Simulation summary

With vdW-DF2, we obtain for chalcopyrite ZGP ((110) biaxial strain, ε = -1%) an electron effective mass of 0.05 m_e.
With WC, we obtain for PtRu7 [Fmm2] (+2% strain along [010], no Poisson relaxation) a density of states within about 0.2 eV of the Fermi level of 0.933 states/eV per atom.
With SevenNet-0 (machine-learned potential), we obtain for As2CuU [P4/nmm] a formation energy of -0.52 eV/atom.
Calculations on FePTa [Pnma] with PBEsol+DMFT yield a calculated band gap of 0.00 eV.
Calculations on chromium monosulfide [P63/mmc] with r²SCAN (remark: not the ground state) yield a magnetic moment of 1.99 μB/atom.
With PBEsol+D3(BJ), we obtain for C3H20N4Se10 [Fmm2] (remark: doubtful: it includes the strain energy of another functional's geometry) a formation energy of -0.07 eV/atom.
Calculations on Co2Ge2Pd [P4/mbm] with GAM yield a density of states within about 0.2 eV of the Fermi level of 0.632 states/eV per atom.
Calculations on Ti5C4 [I4/m] with GFN1-xTB (tight binding) yield an elastic constant C44 of 100.3 GPa, a Poisson's ratio (Hill average) of 0.308, a longitudinal speed of sound in a polycrystal of 8.827 km/s, a transverse speed of sound in a polycrystal of 4.649 km/s and an elastic Debye temperature of 699.3 K.
Calculations on H6IrRb3 [Fm-3m] (pressure: 3 GPa) with r²SCAN yield a volume of 15.0 Å³/atom.
Calculations on CsFeI3 [P63/mmc] (non-spin-polarized) with HISS yield a calculated band gap of 3.82 eV.
Calculations on IrNi3Ru4 [P2/m] with r²SCAN yield a mean distance from the Ir site to its 12 nearest neighbours of 2.619 Å.
With PBEsol, we obtain for FeSbTa [P63mc] a formation energy of -0.11 eV/atom.
Calculations on C9H5N [P-1] (pressure: 1.5 GPa) with PBEsol+D3(BJ) yield a calculated smallest direct gap of 2.869 eV.
With r²SCAN, we obtain for AuClI2Rb4 [P-1] an energy relative to the P2/m order of 8.415 meV/atom.
With PBEsol+DMFT, we obtain for CoMnNi8Pd2 [P-1] ((001) biaxial strain, ε = +0.8%) a largest lasting moment of a d shell in the paramagnet of 3.785 μB and a largest instantaneous moment of a d shell of 3.900 μB.
Calculations on dicopper oxide [P42/mnm] with PBEsol yield a density of states within about 0.2 eV of the Fermi level of 0.136 states/eV per atom.
With r²SCAN, we obtain for CrCsO6Te [P312] (pressure: 5 GPa) (remark: doubtful) a hole mass (harmonic mean over directions) of 3.304 m_e.
Calculations on ClInO3Se [P21/m] with PBEsol yield a density of 4.266 g/cm³, a mean distance to the nearest neighbour of 1.927 Å, a lattice constant a of 5.091 Å, a lattice constant b of 6.785 Å, a lattice constant c of 6.301 Å and a β of the conventional cell of 97.44 °.
Calculations on K2LaRuO6 [Fm-3m] with PBEsol yield a lowest optical phonon at the zone centre (negative if imaginary) of 21.17 cm⁻¹.
With DD-r²SCANH, we obtain for CdI2-type nickel(IV) oxide (shear strain of +1.12% between the [11-20] and [1-100] directions) a calculated smallest direct gap of 2.374 eV.
With HSE06, we obtain for rocksalt gallium(III) phosphide a density of states within about 0.2 eV of the Fermi level of 0.432 states/eV per atom and a mean Fermi velocity of 9.580 10⁵ m/s.
Calculations on Al5IrTa2 [C2/m] with PET-OMat-S (machine-learned potential) (remark: without LO-TO splitting) yield a highest zone-center phonon of 364 cm-1.
Calculations on O4SnTi [P212121] with r²SCAN yield a calculated band gap of 3.12 eV.
Calculations on Bi4LiNb3O14 [C2/c] (shear strain of +3% between the [001] and [010] directions) with HSE06 yield an electron effective mass of 1.21 m_e.
Calculations on BiCsNa2 [Fm-3m] with LDA yield a volume of 31.6 Å³/atom.
With HSE12, we obtain for AlPt2Ti [P4/mmm] (with the lattice vectors of TiCu2Al) a calculated band gap of 0.00 eV.
Calculations on NiAs-type beryllium selenide (pressure: 8 GPa) with HISS yield an electron effective mass of 0.37 m_e.
With PBEsol, we obtain for ordered Hf0.5Zr0.5In3 [P4/nmm] a density of states within about 0.4 eV of the Fermi level of 0.315 states/eV per atom.
Calculations on CS2 [Pnma] (at 2 GPa) with HSE06+D3 yield a volume of 23.0 Å³/atom.
With PBEsol, we obtain for LaLi5 [F-43m] a volume of 22.5 Å³/atom.
Calculations on FeZn6 [Fm-3m] with PBEsol+DMFT yield a largest lasting moment of a d shell in the paramagnet of 0.468 μB, a largest instantaneous moment of a d shell of 1.726 μB and a mass enhancement of the quasiparticles of 1.392.
Calculations on Al6CuIrPt [P4mm] with HSE06 yield a density of states within about 0.2 eV of the Fermi level of 0.312 states/eV per atom.